{"compound": "ordered Mg₀.₅Zn₀.₅Te₀.₅Se₀.₅", "space_group": "No. 156", "system": "anion: Se", "method": "DFT-HSE06", "energy of hydrolysis to H2Se [eV per H₂O]": -0.21}
{"compound": "AgZnGaSe₃", "space_group": "No. 122", "system": "(106) facet", "method": "DFT-r2SCAN", "surface energy [J/m2]": 0.41}